{"compound": "wurtzite GaN", "space_group": "P63mc", "system": "In on Ga's site next to a vacancy of N, charge 0, spin 1/2, about Cs symmetry, nucleus: Ga with 3 N at 1.93 to 1.97 Å, 3.32 Å from the atom with the most spin, mean of 2 alike", "method": "DFT-HSE06", "quadrupole coupling eQVzz/h of ⁶⁹Ga [MHz]": 34.8, "field-gradient asymmetry η": 0.37, "net spin on the atom (in its Voronoi cell) [electrons]": 0.128, "net s spin on the atom (in its PAW sphere) [electrons]": 0.029, "net p spin on the atom (in its PAW sphere) [electrons]": 0.037, "net d spin on the atom (in its PAW sphere) [electrons]": 0.006}